Calculated properties

Crystal; Case; Method; Remark; Initial-state O 1s core-level binding energy shift relative to the O average in the defect-free film [eV]; Initial-state chemical shift of the O 1s XPS binding energy from the same atom's defect-free value [eV]
amorphous InGaZnO4 quenched at 270 K/ps; "O atom (bonded to 2 Ga and 1 Zn; 2.97 Å from the defect) at an O vacancy holding one H (charge +1; as H on metal; the missing O was bonded to 1 Ga and 3 Zn; nearest metals Ga at 1.8 Å, Zn at 2.1 Å, Zn at 2.3 Å, Zn at 2.8 Å and Zn at 2.9 Å)"; DFT-r2SCAN; "not checked against measurements; a learned potential made the glass; without the cell's charged background, about 0.2 eV higher per unit of positive charge; with the core hole its sign may differ"; 0.13; 0.20